formula	space group	system	functional	remark	result
orthorhombic Sc₄ZrN₅	Immm	C interstitial	r2SCAN	-	binding energy of one added C atom -4.39 eV; volume that one added C atom takes up 13.1 Å³; change of the cell's net moment with one C atom added 0.00 μB
rhombohedral BaNi₁₂B₆	R3̄m	C interstitial	r2SCAN	-	binding energy of one added C atom -1.96 eV; volume that one added C atom takes up 7.4 Å³; change of the cell's net moment with one C atom added 0.00 μB
TaV5C4	C2/m	interstitial C	r2SCAN	-	binding energy of one added C atom 1.38 eV; volume that one added C atom takes up 3.9 Å³; change of the cell's net moment with one C atom added 0.00 μB
orthorhombic Co₇Ni₃	Amm2	C interstitial	r2SCAN	-	binding energy of one added C atom -1.27 eV; volume that one added C atom takes up 5.6 Å³; change of the cell's net moment with one C atom added -2.05 μB
Zr10Si3Sb3	P-62m	interstitial C	r2SCAN	-	binding energy of one added C atom 2.44 eV; volume that one added C atom takes up -2.7 Å³; change of the cell's net moment with one C atom added 0.00 μB
orthorhombic InGaN₂	Pmc2₁	C interstitial	r2SCAN	may include the filling of a band	binding energy of one added C atom -4.19 eV
orthorhombic SrNi₂Si	Pmmn	C interstitial	r2SCAN	-	binding energy of one added C atom -1.58 eV; volume that one added C atom takes up 9.2 Å³; change of the cell's net moment with one C atom added 0.00 μB
Fe2Pd	Fd-3m	interstitial C	r2SCAN	-	binding energy of one added C atom -2.15 eV; volume that one added C atom takes up 9.1 Å³; change of the cell's net moment with one C atom added -1.42 μB
orthorhombic MgZr₂N₃	Pnma	C interstitial	r2SCAN	-	binding energy of one added C atom -3.78 eV; volume that one added C atom takes up 11.4 Å³; change of the cell's net moment with one C atom added 0.00 μB
tetragonal ThUCu₄Si₄	P4/mmm	C interstitial	r2SCAN	-	binding energy of one added C atom -1.44 eV; volume that one added C atom takes up 6.9 Å³; change of the cell's net moment with one C atom added 0.18 μB
orthorhombic Ni₆SiB₂	Immm	C interstitial	r2SCAN	-	binding energy of one added C atom -2.16 eV; volume that one added C atom takes up 7.6 Å³; change of the cell's net moment with one C atom added 0.00 μB
Mo3C2	R-3c	interstitial C	r2SCAN	-	binding energy of one added C atom -0.78 eV; volume that one added C atom takes up 3.8 Å³; change of the cell's net moment with one C atom added 0.00 μB
wadsleyite (Mg2SiO4)	Imma	interstitial C	r2SCAN	with the framework broken	binding energy of one added C atom -6.26 eV
monoclinic YAl₃N₄	Cm	C interstitial	r2SCAN	-	binding energy of one added C atom -3.26 eV; volume that one added C atom takes up 10.2 Å³; change of the cell's net moment with one C atom added 2 μB
orthorhombic Pt₂Ge₃	Pnma	C interstitial	r2SCAN	-	binding energy of one added C atom -2.89 eV; volume that one added C atom takes up 7.7 Å³; change of the cell's net moment with one C atom added 0.00 μB
monoclinic dimagnesium tricarbide	C2/m	C self-interstitial	r2SCAN	-	binding energy of one added C atom -3.40 eV; volume that one added C atom takes up 14.9 Å³; change of the cell's net moment with one C atom added 2 μB